formula  space group  method  result
CeCoNiAl  P63mc  DFT (r2SCAN)  density 7.00 g/cm³; cohesive energy 4.57 eV/atom; states at Fermi level 0.795 per eV per atom
triclinic RbSO₄F  P1̄, triclinic  DFT (r2SCAN)  net magnetic moment 0.0 μB/atom
GdAg2Ge2  I4/mmm  DFT (r2SCAN)  net magnetic moment 0.0 μB/atom
Ag2Mn3O8  R3m  r2SCAN+U  density 5.40 g/cm³; energy above competing phases 82 meV/atom; states at Fermi level 0.04 per eV per atom
tetragonal Li₂CuGeO₄  P4/nmm, tetragonal  DFT (r2SCAN)  volume 12 Å³/atom
hexagonal TlVCl₃  P6₃/mmc, hexagonal  DFT (PBE)  net magnetic moment 0.0 μB/atom
tetragonal CrThO₄  I4₁/amd, tetragonal  r2SCAN+U+rVV10  density 6.70 g/cm³; energy above competing phases 120 meV/atom
rhombohedral NaSnAs  R3m, rhombohedral  r2SCAN+rVV10  volume 27 Å³/atom
orthorhombic BaMgAsH  Pmn2₁, orthorhombic  DFT (r2SCAN)  volume 22 Å³/atom
monoclinic Na₆Mn₅Se₈  C2, monoclinic  DFT (r2SCAN)  density 3.62 g/cm³; cohesive energy 3.35 eV/atom
tetragonal MnIn₂Cl₄  I4/mmm, tetragonal  r2SCAN+U+rVV10  density 3.68 g/cm³
monoclinic Au₂SiS₄  C2/m, monoclinic  r2SCAN+rVV10  calculated band gap 0.8 eV